Al(acac)3 on an unpassivated Cu(111) surface, coverage 0.67 per nm², intact
functional: r²SCAN+rVV10
shortest O-Cu bond length between adsorbate and surface: 2.37 Å
largest Δr(C–O) upon adsorption: 0.030 Å
largest Δr(Al–O) upon adsorption: 0.018 Å
maximum change in C–C bond length upon adsorption: 0.015 Å